DFT results

r²SCAN on HSE06 geometries gives substitutional Na (Na_C) in cubic diamond (C) (charge 0, spin 3/2, about Td symmetry, nucleus: C with 4 C at 1.48 to 1.55 Å, 1.48 Å from the atom with the most spin, mean of 12 alike) (remark: in a test radical the isotropic part was over 25% off the all-electron value) a ¹³C Fermi contact term a of -6.87 MHz and a b(¹³C) (where A∥ = a + 2b) of 0.56 MHz.
PBEsol on HSE06 geometries predicts that the vacancy-B pair (V_Si–B_Si) in beta-SiC (3C polytype, charge -1, spin 1, about Cs symmetry, nucleus: C with 1 B at 1.66 Å and 2 Si at 1.88 Å, 3.58 Å from the atom with the most spin) (remark: the ground state is unsure; may be spin-contaminated) has a ¹³C Fermi contact term a of -8.16 MHz, a b(¹³C) (where A∥ = a + 2b) of -7.69 MHz and a Voronoi spin population of the atom of -0.174 electrons.